DFT results

According to HISS, N replacing O, plus added H, near the interface of an amorphous SiO2 layer on amorphous InGaZnO4 (depth in a-InGaZnO4 = 6.3 Å, relative to interface 2) (remark: one site in one model; the passivant doesn't stay bonded at the defect; includes a wider rearrangement of the stack; an unsure charge correction; the same calculation in HSE06 missed its lab check) has a transition level above valence band of amorphous InGaZnO4 (+6/+2) of 2.43 eV. According to TASK, V_O + S near the interface of a-Al2O3 on a-InGaZnO4 (depth in a-Al2O3 = 0.6 Å, relative to interface 1) (remark: one site in one model; a metastable level in HSE06; the glass itself may hold the carrier; the passivant doesn't stay bonded at the defect; includes a wider rearrangement of the stack; an unsure charge correction; its depth differs with its charge; the same calculation in HSE06 missed its lab check) has a transition level above valence band of amorphous InGaZnO4 (+6/+5) of 0.71 eV. According to DFT-r2SCAN, C on O's site with added F near the interface of amorphous HfO2 on amorphous InGaZnO4 (3.1 Å into the amorphous InGaZnO4 from interface 1) (remark: one site in one model; one charge is only metastable; includes a wider rearrangement of the stack; an unsure charge correction; the same calculation in HSE06 missed its lab check) has a transition level above valence band of amorphous InGaZnO4 (+5/+3) of 2.89 eV.